First-principles data

1. loss of one Cl atom from adsorbed SiClCH2CHCH2 to the Co/Si-terminated CoSi2(110) surface, leaving SiCH2CHCH2* and Cl*: harmonic transition-state theory on rev-vdW-DF2 (remark: this method missed its lab check on barriers) log10 of the reverse rate coefficient in s⁻¹ per surface site at 300 °C, for unit coverages of the reacting species 9.1
2. excess Hf atom in non-crystalline Ti38B25N37, optimized from starting points in the largest free-volume pockets, avg. over sites: RPBE on r2SCAN geometries (remark: the same calculation in r2SCAN missed its lab check; a learned potential made the glass; some hops don't start from their lowest state; single hops understate the barrier to diffusion) lowest barrier for a single hop 1.79 eV, solution energy at the transition state of the lowest-barrier hop (bulk Hf reference) 0.73 eV
3. pristine InP(110) surface, etch step *PH2 + *PH → *P + PH3(g) (PH3 forming from PH2 and a neighbouring PH; once the site has reacted with 3 HF), simulation cell with a 1.47 nm² cross-section parallel to the surface: r2SCAN+rVV10 (remark: the initial surface may have a lower form; the reference surface relaxed to a lower form) ZPE correction to the reaction energy with products fully separated -0.09 eV
4. an S vacancy near the interface of amorphous HfO2 on monolayer MoS2, 1.5 Å into the monolayer MoS2 from interface 2, total charge 0, reaction: the S vacancy + H2 → 2 H on its cations: r2SCAN+rVV10 + transition-state theory with a kT/h prefactor (remark: one path at one site in one model; a lower spin state wasn't relaxed; not checked against measurements) log10(k_forward [s⁻¹]), ZPE included, at 125 °C 4.6, log10(k_forward [s⁻¹]), ZPE included, at 400 °C 8.3, log10(k_rev/s⁻¹) with zero-point energy correction at 125 °C 1.3, log10(k_rev/s⁻¹) with zero-point energy correction at 400 °C 6.3
5. CF4 adsorbed on bare β-Si3N4(0001), coverage 0.67 per nm², intact: ωB97M-V//r2SCAN+rVV10 (remark: not checked against measurements; the surface is metastable, as it has a lower form; at best metastable, as a reacted form is lower in r2SCAN+rVV10) E_ads (negative for stable adsorption) -0.42 eV
6. bare Cu(111), O atom (bonded to H and P; one of 2 alike) of intact adsorbed BuPO3H2, coverage 0.67 per nm²: PBEsol ΔSCF on r2SCAN+rVV10 geometries (remark: its lab check passed, but had no case like this) BE(O 1s) relative to the Fermi edge with single-line experimental calibration 532.91 eV
7. amorphous In-Zn oxide (In:Zn = 1:5), O atom (neighbours Zn at 1.91 Å (which has 4 O), Zn at 1.98 Å (5 O), Zn at 2.05 Å (5 O), In at 2.21 Å (6 O); 3.62 Å from the defect) at an O vacancy holding two H (charge 0; as two H on metals; the missing O was bonded to 2 In and 2 Zn; nearest metals Zn at 1.9 Å, In at 2.2 Å, In at 2.5 Å, Zn at 2.7 Å and Zn at 3.6 Å): LAK on r2SCAN geometries (remark: such values missed their lab check; a learned potential made the glass) electric quadrupole coupling constant C_Q of the O-17 nucleus -2.58 MHz, asymmetry parameter η of the electric field gradient tensor 0.52
8. a-InGaO (In:Ga = 1:5), O atom (bonded to 2 In and 1 Ga; 3.97 Å from the defect) at an O vacancy holding one H (charge -1; as H on metal; the missing O was bonded to 1 In and 2 Ga; nearest metals In at 1.9 Å, Ga at 2.0 Å, Ga at 2.8 Å, Ga at 3.5 Å and Ga at 3.6 Å): r²SCAN (remark: not checked against measurements; a learned potential made the glass; it may ionize in a larger cell; metals trap two of the electrons, and in HSE06 such forms are almost never as stable as charge +1; without the cell's charged background, about 0.2 eV higher per unit of positive charge; with the core hole its sign may differ) initial-state ΔBE(O 1s) vs. the O mean in the defect-free film -0.12 eV, ΔE_B(O 1s, initial state) with respect to the same site in the defect-free cell -0.12 eV
9. hydroxylated monoclinic ZrO2(001), with 7.5 bridging OH per nm², C atom (in C5H7O2; bonded to H and 2 C) of reacted acetylacetone (enol) (split into C5H7O2 (on Zr) and H (on O)), coverage 0.93 per nm²: r2SCAN+rVV10 (remark: other products may be lower) bonded C–H distance 1.08 angstrom, shortest C–C bond length 1.39 angstrom, d_max(C–C) 1.41 angstrom, vertical offset Δz from the highest non-H atom of the pre-adsorption surface 3.2 angstrom
10. clean (100) face of silicon with p(2×2)-ordered buckled dimers, band of the Si-Cl stretch of Cl bonded to Si (one mode per cell) at the reacting site after the step SiMe3Cl → SiMe3* + Cl*, cell covering 1.2 square nanometres: rev-vdW-DF2 (remark: not checked against measurements; the product may have lower forms) out-of-plane IR intensity per cell 12 km/mol
11. Al2Sc (Fd-3m), interstitial O next to a vacancy of Al: r2SCAN + defect scattering theory (remark: not checked against measurements) residual resistivity per atomic percent in the dilute limit 35.0 μΩ cm per at.%
12. reaction Ru(C6H6)(chd)* → Ru(C6H6)* + chd* on Ru(10-15) precovered with 5.9 NH per nm², 1.69 nm² cell, chd: 1,3-cyclohexadiene: harmonic transition-state theory on r2SCAN+rVV10//rev-vdW-DF2 (remark: the same calculation in rev-vdW-DF2 missed its lab check on clean surfaces' barriers; the barrier may be far too high, as the path may not begin at the reactant's lowest pose; the layer rearranges into a higher form than its reference, and a lower one may exist; the search may have missed a lower arrangement of the layer; DFT didn't follow the whole path; may be too fast, as any rise to the separated fragments isn't counted) log10 γ (reaction probability per gas-phase collision with the surface, no blocking by the layer, 300 °C) 0.0
13. FeCl2(10-14) facet, top Fe atom (originally bonded to 5 Cl) carrying 1 CH3CN, simulation cell with a 1.50 nm² cross-section parallel to the surface: r2SCAN+rVV10 Bader charge on Fe 1.37 e, total ligand charge from Bader analysis 0.03 e, distance the Fe atom is displaced outwards 0.41 angstrom, length of the shortest bond between Fe and a surface atom 2.34 angstrom, number of bonds anchoring the iron atom to the surface that remain 5
14. bare In0.5Ga0.5As(110), etch step *In + *AsH2 + HF(g) → *In-F + AsH3(g) (HF turning AsH2 into AsH3, with its F going to In; once the site has reacted with 2 HF), 1.46 nm² cell: r2SCAN+rVV10 (remark: not checked against measurements; the alloy is an ordered stand-in) energy change on adsorption of the intact reactant (negative if bound) -0.62 eV, reaction energy from separated reactants to separated products -0.06 eV, reaction energy from separated reactants to adsorbed products -1.05 eV, E_des of the gaseous product 0.99 eV
15. vitreous InGaZnO4, one Ne atom, at one cell's bottleneck, in a ring of 2 Ga, 2 In, 1 Zn and 5 O atoms, centred 1.79 Å from the nearest atom of the undisturbed glass, closest contact Ne to O 2.31 Å: transition-state theory on r2SCAN+rVV10 (remark: not checked against measurements; a learned potential made the glass; bonds of the glass change; uncertain by an order of magnitude or more; a real film may be far more permeable) log10 permeability coefficient (mol m⁻¹ s⁻¹ Pa⁻¹) for that cell at 25 °C, dilute gas -50.1, log10 permeability coefficient (mol m⁻¹ s⁻¹ Pa⁻¹) for that cell at 200 °C, dilute gas -36.8, log10 permeability coefficient (mol m⁻¹ s⁻¹ Pa⁻¹) for that cell at 400 °C, dilute gas -30.1
16. orthorhombic hafnia (Pca21), silicon-magnesium pair (Si(Hf)–Mg(Hf)), charge -1, spin 1/2, about C1 symmetry, nucleus: O with 1 Si at 1.75 Å and 1 Hf at 2.44 Å, with the most spin: r2SCAN on HSE06 geometries (remark: this charge is never the stable one; the electron may be partly the host's own; in a test radical the isotropic part was over 25% off the all-electron value) isotropic hyperfine parameter a for ¹⁷O -91.6 MHz, electron–nuclear dipolar coupling constant T for ¹⁷O (A∥ = A_iso + 2T) -110 MHz